Calculated properties

The Hf_Mo defect in Ta7Mo intermetallic (#123) (substituted fraction x = 1/4) was studied in PET-OMat-S (machine-learned potential), where its substitution energy equals 0.48 eV. The Pb_Ag defect (11-fold site) in La2Ag3Cu2 intermetallic (#12) (substituted fraction x = 1/12) was studied in SevenNet-l3i5 (machine-learned potential), where its substitution energy equals -0.10 eV. Within r2SCAN, Co substituting for V in Zr3VN4 (R-3m) (1 in 4) (remark: doubtful: the cells may be in different spin or electronic states, so their differences needn't come from the stated change) is found to have a substitution energy of 0.70 eV. Ni substituting for Ag in CaAgZnSi2 (I-4m2) (1 in 5) was studied in PBEsol, where its substitution energy equals -0.90 eV. Within r2SCAN+rVV10, the Ni_Mn defect in orthorhombic perovskite KMnF3 (#62) (substituted fraction x = 1/8) (remark: not the ground state; doubtful: it includes the strain energy of another functional's geometry) is found to have a substitution energy of 1.90 eV. Within HSE06, the Te_Se defect in Sc4As3Se (#65) (substituted fraction x = 1/4) is found to have a substitution energy of 1.22 eV. Within MACE-MPA-0 (machine-learned potential), In substituting for Zn (site 2 of 2) in HgZn2Te3 (Cc) (1 in 12) is found to have a substitution energy of 0.59 eV. Within PBEsol, the Zn_Al defect (site 2 of 2) in Ga2Al3N5 (gallium aluminum nitride) (#44) (substituted fraction x = 1/15) is found to have a substitution energy of 4.41 eV. The Ge_As defect in ScAsTe (#129) (substituted fraction x = 1/8) was studied in optB86b-vdW (remark: doubtful: it includes the strain energy of another functional's geometry), where its substitution energy equals 0.31 eV. Within PBEsol, the Ga_Ge defect (site 2 of 3) in Ca5Ge3O11 (#2) (substituted fraction x = 1/6) is found to have a substitution energy of 2.40 eV. Within PET-OMAD-S (machine-learned potential), the Zr_Pd defect in merenskyite (PdTe2) (substituted fraction x = 1/9) is found to have a substitution energy of -0.55 eV. The Rh_Co defect in gamma′-TiCo3 (substituted fraction x = 1/24) was studied in PBEsol, where its substitution energy equals -0.35 eV. Within LDA, the Bi_Cd defect (site 1 of 3) in Cd3Hg5Se8 (cadmium mercury selenide) (#6) (substituted fraction x = 1/6) (remark: doubtful: it includes the strain energy of another functional's geometry) is found to have a substitution energy of 1.69 eV. The Ga_B defect (9-fold site) in Fe3B4 (iron boride) (#71) (substituted fraction x = 1/20) was studied in PBEsol, where its substitution energy equals 2.48 eV. Within r2SCAN, the La_Y defect in β-Y2Si2O7 (substituted fraction x = 1/6) is found to have a substitution energy of 0.39 eV. The Sb_S defect (site 2 of 3) in Mg2Pb4S3Se3 (#1) (substituted fraction x = 1/6) was studied in r2SCAN, where its substitution energy equals 2.33 eV. Within optPBE-vdW, Hf substituting for Ni in L12 PtNi3 (Pm-3m) (1 in 24) (remark: doubtful: it includes the strain energy of another functional's geometry) is found to have a substitution energy of -2.22 eV. The Ga_Pd defect in BaPdCl4 (barium palladium chloride) (#60) (substituted fraction x = 1/4) was studied in HSE06, where its substitution energy equals -0.20 eV. The Pb_In defect (6-fold site) in CsIn3 intermetallic (#22) (substituted fraction x = 1/18) was studied in PBEsol, where its substitution energy equals 0.34 eV. Within r2SCAN, the Cu_Co defect in CoAl5 intermetallic (#140) (substituted fraction x = 1/4) is found to have a substitution energy of 1.17 eV. The Cr_V defect in VMoRu intermetallic (#129) (substituted fraction x = 1/8) was studied in r2SCAN, where its substitution energy equals 1.21 eV. The Ga_Ge defect (site 2 of 4) in SnGe5 (tin germanide) (#20) (substituted fraction x = 1/20) was studied in r2SCAN, where its substitution energy equals 0.03 eV. Within PET-OMat-S (machine-learned potential), the Sc_Nb defect in NbRh intermetallic (#123) (substituted fraction x = 1/16) is found to have a substitution energy of -0.67 eV. The P_S defect (site 3 of 3) in MgLa3AlS7 (magnesium lanthanum aluminum sulfide) (#173) (substituted fraction x = 1/14) was studied in r2SCAN+rVV10, where its substitution energy equals 3.17 eV.